DFT results

When Sm7Ag33In8 (space group F-43m, cubic) is calculated with r2SCAN meta-GGA (remark: 4f levels left out), the theoretical bandgap energy is 0.00 eV. When TiMnH4 (space group R-3m, rhombohedral) is calculated with HSE06 hybrid DFT, the theoretical bandgap energy is 0.00 eV.